First-principles data

adsorbate-free Rh (111) facet, C atom (bonded to 3 H and Al, and to Rh of the surface) of intact adsorbed AlMeCl2, adsorbate coverage of 1.01 per nm² | r²SCAN+rVV10 | minimum C–H bond length: 1.09 Å | longest C–H bond length: 1.11 Å | d(C–Al): 2.25 Å | C–Rh bond length to the surface: 2.16 Å | perpendicular height above the outermost heavy atom of the adsorbate-free substrate: 2.3 Å
Ir(111) slab with a p(2×2) array of O adatoms in threefold fcc positions (¼ monolayer), C atom (bonded to 3 H and N; C-N 1.46 Å) of intact adsorbed SiMe3(NMe2), adsorbate coverage of 0.98 per nm² | r²SCAN+rVV10 (remark: at best metastable, as a reacted form is lower) | minimum C–H bond length: 1.09 Å | longest C–H bond length: 1.10 Å | perpendicular height above the outermost heavy atom of the adsorbate-free substrate: 2.7 Å
amorphous Al2O3 with 7.2 OH per nm², C atom (bonded to 3 H and N; one of 3 alike) of intact adsorbed NMe3, coverage 0.90 per nm² | r²SCAN+rVV10 (remark: one small patch, and a learned potential made the glass; the surface is metastable, as it has a lower form) | minimum C–H bond length: 1.09 Å | longest C–H bond length: 1.10 Å | d(C–N): 1.48 Å | perpendicular height above the outermost heavy atom of the adsorbate-free substrate: 0.5 Å
(2×2)-O_hcp/Ru(0001) at θ_O = 0.25, C atom (bonded to 3 H and C) of intact adsorbed EtI, adsorbate coverage of 0.99 per nm² | r²SCAN+rVV10 | minimum C–H bond length: 1.09 Å | longest C–H bond length: 1.10 Å | C–C bond length: 1.50 Å | perpendicular height above the outermost heavy atom of the adsorbate-free substrate: 2.6 Å
adsorbate-free Cu (111) facet, C atom (bonded to 3 H and C; 3.4 Å above the adsorbate-free surface's top heavy atom; one of 2 alike) of intact adsorbed AlEt3, adsorbate coverage of 1.14 per nm² | r²SCAN+rVV10 | minimum C–H bond length: 1.09 Å | longest C–H bond length: 1.10 Å | C–C bond length: 1.53 Å
α-cristobalite SiO2(101) with a surface Si–CH3 density of 4.9 nm⁻², C atom (in C2H6N; bonded to 3 H and N; 4.6 Å above the adsorbate-free surface's top heavy atom; one of 2 alike) of reacted Sn(NMe2)4 (split into C7H21N3Sn (with CH3 from the slab, with no bond to the surface) and C2H6N (on Si)), adsorbate coverage of 0.61 per nm² | r²SCAN+rVV10 (remark: other products may be lower) | minimum C–H bond length: 1.09 Å | longest C–H bond length: 1.10 Å | d(C–N): 1.46 Å
gaseous (1,5-cyclooctadiene)(ethylcyclopentadienyl)iridium (Ir(EtCp)(cod)), C atom (bonded to 2 H and 2 C; C-C 1.50 to 1.52 Å), isolated gas-phase molecule | r²SCAN+rVV10 | minimum C–H bond length: 1.09 Å | longest C–H bond length: 1.10 Å
adsorbate-free Mo (110) facet, C atom (in C11H13Hf; bonded to 3 H and Hf, and to Mo of the surface) of reacted HfCp2Me2 (split into C11H13Hf (on Mo) and CH3 (on Mo)), adsorbate coverage of 0.89 per nm² | r²SCAN+rVV10 (remark: other products may be lower) | minimum C–H bond length: 1.09 Å | longest C–H bond length: 1.17 Å | d(C–Hf): 2.30 Å | C–Mo bond length to the surface: 2.50 Å | perpendicular height above the outermost heavy atom of the adsorbate-free substrate: 2.5 Å
p(2×2) asymmetric-dimer reconstruction of clean Si(100), C atom (bonded to 2 H, C and Al; C-C 1.52 Å, C-Al 2.03 Å) of intact adsorbed AlEt3, adsorbate coverage of 0.85 per nm² | r²SCAN+rVV10 (remark: at best metastable, as a reacted form is lower) | minimum C–H bond length: 1.10 Å | longest C–H bond length: 1.13 Å | perpendicular height above the outermost heavy atom of the adsorbate-free substrate: 2.0 Å
a-InGaZnO4 with OH coverage of 6.9 nm⁻², C atom (bonded to 3 H and Al; C-Al 1.97 Å) of intact adsorbed AlMe3, adsorbate coverage of 0.86 per nm² | r²SCAN+rVV10 (remark: one small patch, and a learned potential made the glass; the surface is metastable, as it has a lower form; at best metastable, as a reacted form is lower) | minimum C–H bond length: 1.09 Å | longest C–H bond length: 1.10 Å | perpendicular height above the outermost heavy atom of the adsorbate-free substrate: 3.1 Å
gaseous N-methylmethanimine (MeNCH2), C atom (bonded to 3 H and N), isolated gas-phase molecule | r²SCAN+rVV10 | minimum C–H bond length: 1.09 Å | longest C–H bond length: 1.10 Å | d(C–N): 1.44 Å
adsorbate-free Co (0001) facet, C atom (bonded to 3 H and C; one of 2 alike) of intact adsorbed acetylacetone (enol), adsorbate coverage of 1.19 per nm² | r²SCAN+rVV10 | minimum C–H bond length: 1.09 Å | longest C–H bond length: 1.10 Å | C–C bond length: 1.51 Å | perpendicular height above the outermost heavy atom of the adsorbate-free substrate: 2.9 Å
bare NiAl(110) surface, C atom (bonded to 3 H and Al; one of 2 alike) of intact adsorbed AlMe3, adsorbate coverage of 1.08 per nm² | r²SCAN+rVV10 | minimum C–H bond length: 1.09 Å | longest C–H bond length: 1.10 Å | d(C–Al): 1.98 Å | perpendicular height above the outermost heavy atom of the adsorbate-free substrate: 3.2 Å
β-Si3N4(0001) slab terminated by 6.0 NH2 and 6.0 NH per square nanometer of surface, C atom (in C9H17HfN2; bonded to 3 H and N; one of 4 alike) of the adsorbed product of the step N-H* + HfCp(NMe2)3 → N-Hf(C5H5)(NMe2)2* + HNMe2, adsorbate coverage of 0.67 per nm² | r²SCAN+rVV10 (remark: the product may have lower forms) | minimum C–H bond length: 1.09 Å | longest C–H bond length: 1.10 Å | d(C–N): 1.46 Å | perpendicular height above the outermost heavy atom of the adsorbate-free substrate: 3.1 Å
bare m-ZrO2(-111) surface, C atom (in C2H6N; bonded to 3 H and N; C-N 1.44 Å) of reacted Zr(NMe2)4 (split into C6H18N3Zr (on O and Zr) and C2H6N (on Zr)), adsorbate coverage of 0.75 per nm² | r²SCAN+rVV10 (remark: other products may be lower) | minimum C–H bond length: 1.09 Å | longest C–H bond length: 1.11 Å | perpendicular height above the outermost heavy atom of the adsorbate-free substrate: 1.6 Å
bare TiN(100) surface, C atom (bonded to 2 H, C and Al; one of 2 alike) of intact adsorbed AlEt3, adsorbate coverage of 0.86 per nm² | r²SCAN+rVV10 | minimum C–H bond length: 1.10 Å | longest C–H bond length: 1.11 Å | C–C bond length: 1.54 Å | d(C–Al): 2.00 Å | perpendicular height above the outermost heavy atom of the adsorbate-free substrate: 2.8 Å